Computed values

| formula | space group | system | functional | remark | result |
|---|---|---|---|---|---|
| Cl8NW2 | P-1, #2 | - | HSE12s | - | average DOS within approximately ±0.4 eV of the Fermi level 0.255 states/eV per atom |
| Ge2La5Te | Fmmm, #69 | neutral Ge_Te, 32-atom supercell | PBEsol | - | average DOS within approximately ±0.4 eV of the Fermi level 1.146 states/eV per atom |
| Zr3Ti3GaSb2 | P-62m | - | LDA | - | average DOS within approximately ±0.4 eV of the Fermi level 0.644 states/eV per atom |
| full-Heusler Co2MnSi | - | Cr_Co, substituted fraction x = 1/16 | PBEsol | doubtful | average DOS within approximately ±0.4 eV of the Fermi level 0.390 states/eV per atom; electron spin polarization in an energy window around EF 54.78 %; total magnetization of the cell 37 Bohr magnetons; maximum atom-resolved spin moment 2.951 Bohr magnetons |
| anti-CdI2-type OTi2 | - | Al_Ti, substituted fraction x = 1/18 | GFN1-xTB (tight binding) | - | average DOS within approximately ±0.4 eV of the Fermi level 2.537 states/eV per atom |
| isoferroplatinum (FePt3) | - | Zr_Fe, substituted fraction x = 1/8 | PBEsol | not the ground state | average DOS within approximately ±0.4 eV of the Fermi level 1.038 states/eV per atom; electron spin polarization in an energy window around EF -36.86 %; total magnetization of the cell 30.38 Bohr magnetons; maximum atom-resolved spin moment 3.329 Bohr magnetons |
| MgNZr6 | P-1, #2 | Nb_Zr (14-fold site), substituted fraction x = 1/18 | HSE06 | - | average DOS within approximately ±0.4 eV of the Fermi level 0.619 states/eV per atom |
| ordered Sr0.5Ca2.5Sn5 | Amm2, #38 | - | LDA | - | average DOS within approximately ±0.4 eV of the Fermi level 0.406 states/eV per atom |